amorphous InGaZnO4 (cooled at 270 K/ps), In atom (bonded to 6 O; 3.82 Å from the defect) at interstitial H (charge -1; as H on metal; nearest metals In at 1.8 Å, In at 1.9 Å, In at 2.6 Å, Zn at 3.2 Å and In at 3.6 Å)
functional: LAK on r2SCAN geometries
remark: such values missed their lab check, which had only other elements; a learned potential made the glass; usually not the lowest form at this charge
quadrupole coupling C_Q of ¹¹⁵In: -182 MHz

amorphous GeS2, one Ar atom, at one cell's lowest site, centred 3.77 Å from the nearest atom of the undisturbed glass, closest contact Ar to S 3.76 Å, at rest
functional: r2SCAN+rVV10
remark: a learned potential made the glass
Bader charge of Ar: -0.02 e
largest displacement of an atom of the glass: 0.03 Å
strain energy of the glass: 0.00 eV

beta-SiC, Nb<sub>C</sub>, defect charge +1, Nb in a relaxed off-site position, scattering by free carriers excluded
functional: HSE06 (partly with r2SCAN force constants) + T-matrix and Boltzmann transport
remark: the same calculation in r2SCAN missed its lab check on dopants that give free carriers; the defect's scattering is probably a little low; may not be converged in the phonon mesh; from a small supercell, whose images affect the defect strongly
lattice thermal conductivity at 300 K (1e17 defects/cm³): 535 W/(m K)
lattice thermal conductivity at 300 K (1e18 defects/cm³): 494 W/(m K)
lattice thermal conductivity at 300 K (1e19 defects/cm³): 356 W/(m K)
lattice thermal conductivity at 300 K (1e20 defects/cm³): 166 W/(m K)

a-In–Ga–Zn–O with cation ratio In:Ga:Zn = 1:3:2, O atom (neighbours Ga at 1.84 Å (which has 4 O), In at 2.09 Å (5 O), In at 2.16 Å (6 O)), quenched, defect-free, sample ID 3, 1 eV broadening applied, energy calibrant: measured ZnO peak
functional: r2SCAN with a full core hole
remark: not checked against measurements; a learned potential made the glass
peak cross-section of the O K-edge absorption (1st of 6 peaks): 0.81 Mb
peak cross-section of the O K-edge absorption (2nd of 6 peaks): 0.78 Mb
peak cross-section of the O K-edge absorption (3rd of 6 peaks): 0.81 Mb
peak cross-section of the O K-edge absorption (4th of 6 peaks): 0.83 Mb
peak cross-section of the O K-edge absorption (5th of 6 peaks): 0.49 Mb
peak cross-section of the O K-edge absorption (6th of 6 peaks): 0.38 Mb